formula	system	functional	remark	reaction Gibbs energy Δ_rG at 25 °C [kJ/mol]
H₂O₂ + Si(OH)₃(SiH₃) reaction yielding Si(OH)₃(OOH) + SiH₄ in water	undissociated molecules at 1 mol/L in pure water, no explicit solvent	LC-ωPBE-D3(BJ)/SMD//B3LYP-D4	checked against only a few measurements	-89.7
conversion of NH₃ + Mo(O)₂(OH)(OMo(O)₂(OH)) to Mo(O)₂(OH)(NH₂) + Mo(O)₂(OH)₂ in water	undissociated molecules at 1 mol/L in pure water, no explicit solvent	r²SCAN-D4/SMD//B3LYP-D4	checked against only a few measurements	3.0
conversion of HF + Sn(OH)₂(CH₃)(OSn(OH)₃) to Sn(OH)₃(CH₃) + SnF(OH)₃ in water	undissociated molecules at 1 mol/L in pure water, no explicit solvent	DLPNO-CCSD(T)/CBS//B3LYP-D4 plus ωB97M-V/SMD solvation	checked against only a few measurements; the continuum hydrates HF too weakly	-22.8
aqueous reaction H9FN6Si4 (SMILES F[Si]12N[SiH]3N[SiH](N[SiH](N3)N1)N2) + H2O → H11FN6OSi4 (SMILES N[SiH]1N[SiH]2N[SiH](N1)N[Si](O)(F)N2)	undissociated molecules at 1 mol/L in pure water, no explicit solvent	PBE0-D3(BJ)/SMD//B3LYP-D4	checked against only a few measurements	-91.2
the aqueous reaction H2O + SiH2(OH)(AsH2) → SiH2(OH)2 + AsH3	undissociated molecules at 1 mol/L in pure water, no explicit solvent	r²SCAN-D4/SMD//B3LYP-D4	checked against only a few measurements	-78.7
the aqueous reaction H2O2 + GeHF(SiH3)2 → H2O + GeF(OH)(SiH3)2	undissociated molecules at 1 mol/L in pure water, no explicit solvent	PBE0-D3(BJ)/SMD//B3LYP-D4	checked against only a few measurements	-366.9
the aqueous reaction H2O + Y(OH)2(OSi(OH)3)(H2O) → Si(OH)4 + Y(OH)3(H2O)	undissociated molecules at 1 mol/L in pure water, no explicit solvent	ωB97M-V/C-PCM//B3LYP-D4	checked against only a few measurements	20.3
conversion of H₂O + Sn(OH)₃(OIn(OH)₂(H₂O)) to In(OH)₃(H₂O) + Sn(OH)₄ in water	undissociated molecules at 1 mol/L in pure water, no explicit solvent	PBE0-D3(BJ)/SMD//B3LYP-D4	checked against only a few measurements	1.1
the aqueous reaction CH3C(O)OOH + GeH(OH)(GeH3)2 → CH3COOH + Ge(OH)2(GeH3)2	undissociated molecules at 1 mol/L in pure water, no explicit solvent	ωB97M-V/C-PCM//B3LYP-D4	checked against only a few measurements	-369.7
aqueous reaction HF + [BF2(OH)(OSiH3)]⁻ → [BF3(OH)]⁻ + SiH3(OH)	undissociated molecules at 1 mol/L in pure water, no explicit solvent	ωB97M-V/C-PCM//B3LYP-D4	ωB97M-V favors borates' fluorination far too much, to judge by measurements; continuum solvation is poor at so high a charge	-43.8
solution-phase process Si(OH)₃(N(CH₃)₂) + HF → CH₃(NHCH₃) + SiF(OH)₃ (solvent: water)	undissociated molecules at 1 mol/L in pure water, no explicit solvent	LC-ωPBE-D3(BJ)/SMD//B3LYP-D4	checked against only a few measurements; the continuum hydrates HF too weakly	-91.7
aqueous reaction C6H15FSi4 (SMILES F[Si]12C[SiH]3C[SiH](C[SiH](C3)C1)C2) + H2O → C6H17FOSi4 (SMILES C[SiH]1C[SiH]2C[SiH](C1)C[Si](O)(F)C2)	undissociated molecules at 1 mol/L in pure water, no explicit solvent	DLPNO-CCSD(T)/CBS//B3LYP-D4 plus ωB97M-V/SMD solvation	checked against only a few measurements	-57.5